Calculated properties

Task: estimate the HSE06+SOC result for valence-band holes in AlScO3 (space group P21/m).
Answer: Seebeck coefficient (1e+18 cm⁻³ doping, 900 K) 867 uV/K, Seebeck coefficient (1e+19 cm⁻³ doping, 900 K) 669 uV/K, Seebeck coefficient (1e+20 cm⁻³ doping, 900 K) 471 uV/K and Seebeck coefficient (1e+21 cm⁻³ doping, 900 K) 274 uV/K

Task: estimate the HSE06+SOC result for valence-band holes in MgP4O11 (space group P21/c) (remark: The holes are so heavy that they may hop rather than move in bands, which the calculation assumes).
Answer: Seebeck coefficient (1e+18 cm⁻³ doping, 900 K) 791 uV/K, Seebeck coefficient (1e+19 cm⁻³ doping, 900 K) 592 uV/K, Seebeck coefficient (1e+20 cm⁻³ doping, 900 K) 393 uV/K and Seebeck coefficient (1e+21 cm⁻³ doping, 900 K) 189 uV/K